At the r2SCAN+D3(BJ)-ATM+SOC level, GaZr6P2 [P-62m] (+3% (0001) biaxial strain) shows a density of states within about 0.2 eV of the Fermi level of 0.310 states/eV per atom, an energy relative to the unstrained cell of 26.16 meV/atom and a mean in-plane stress, positive in tension of 7.067 GPa. According to r²SCAN, In2Au4Ba3 [C2/m] (-2.4% strain along [010], no Poisson relaxation) (remark: doubtful) has an energy relative to the unstrained cell of 3.753 meV/atom. According to r2SCAN+D3(BJ), ScO2 [C2/m] (-2.4% biaxial strain in the (001) plane) has a volume of 10 Å³ per atom. At the TASK level, ScYLa2O6 [P21/c] shows a theoretical band gap of 5.5 eV. At the RPA@r2SCAN level, MgNb2 [I4/mmm] shows a formation energy of 0.3 eV per atom. According to r²SCAN, Li2MgSiS4 [I-42m] has an onset of strong absorption (10 per μm) of 4.710 eV, a reflectance at 589 nm of 13.44 %, a refractive index at 589 nm of 2.158, an extinction coefficient at 589 nm of 0.000, a refractive index at 193 nm of 2.568 and an extinction coefficient at 193 nm of 1.289. According to LAK, CuAu-type copper indium sulfide has a median energy of the optical transitions of 5.029 eV. At the GGA-PBEsol level, TlAlF6 [R-3] (remark: doubtful: two programs disagree under PBEsol) shows a hole mass (harmonic mean over directions) of 2.805 m_e and a Poisson's ratio (Hill average) of 0.158. At the r²SCAN level, NbPd2 [Immm] (+2.4% biaxial strain in the (001) plane) shows a longest distance from Nb to its first shell of neighbours of 2.899 Å and a strain normal to the (001) plane of -1.744 %. At the vdW-DF2 level, FeTl2FCl3 [Immm] (remark: not the ground state) shows a formation energy of -1.7 eV per atom. At the r2SCAN+rVV10 level, C2H2Cl4 [P21/c] (at 1.5 GPa) shows a volume of 16 Å³ per atom. At the PET-OMat-S (machine-learned potential) level, Mn4Fe2GaSn [Pmmm] shows a lowest optical phonon at the zone centre (negative if imaginary) of 121.6 cm⁻¹.